DFT results

compound & case & theory & remark & ⁷¹Ga quadrupole coupling C_Q (eQV_zz/h) [MHz] \\
\hline
low-density a-InGaZnO4 (ρ = 4.75 g/cm³) & Ga atom (bonded to 4 O at 1.83 to 1.89 Å), sample 2, generated by quenching, no defect introduced & r²SCAN with semicore states & such values missed their lab check; a learned potential made the glass; the sign means little, as η is near 1 & 17.2 \\